r2SCAN meta-GGA run on ZnNiLa (space group C2/m) finished: Ni quadrupolar coupling constant CQ (absolute value) = 35.9 MHz, maximum nickel nuclear quadrupole resonance (NQR) frequency = 18.3 MHz, electric field gradient Vzz at Zn = 5.56 ×10²¹ V/m², Zn quadrupolar asymmetry parameter ηQ = 0.77, Zn quadrupolar coupling constant CQ (absolute value) = 16.4 MHz, maximum zinc nuclear quadrupole resonance (NQR) frequency = 4.51 MHz
r2SCAN meta-GGA run on Al2Zn2AgCu2 (space group C2/m) finished: free-carrier plasma frequency = 7.31 eV, rms band velocity at the Fermi level = 10.2 ×10⁵ m/s, ρλ = 10.2 ×10⁻¹⁶ Ω m², ωp,min = 6.25 eV, plasma frequency along the direction where it is highest = 7.84 eV, best-axis ρλ = 8.85 ×10⁻¹⁶ Ω m²
r²SCAN+U run on Co2MnV3P6O24 (space group P1) finished: hole mass mh at 15 degrees from [1−1−1] = 7.4 m_0, hole mass mh at 16 degrees from [111] = 29 m_0
r2SCAN meta-GGA run on SnRh4Zr3 (space group Pm) finished: resistivity × MFP, worst axis = 29.5 ×10⁻¹⁶ Ω m²